First-principles data

## melt-quenched amorphous InGaZnO4 (quench rate 270 K/ps), O atom (bonded to 2 In, 1 Ga and 1 Zn; 2.52 Å from the defect) at interstitial H (charge -1; as H on metal; nearest metals Zn at 1.6 Å, In at 1.8 Å, Ga at 2.5 Å, Zn at 3.0 Å and In at 3.2 Å)
DFT-r2SCAN results
remark: not checked against measurements; a learned potential made the glass; usually not the lowest form at this charge; without the cell's charged background, about 0.2 eV higher per unit of positive charge; with the core hole its sign may differ
initial-state ΔBE(O 1s) vs. the O mean in the defect-free film: -0.27 eV
initial-state O 1s core-level binding energy shift relative to the same atom in the defect-free structure: -0.03 eV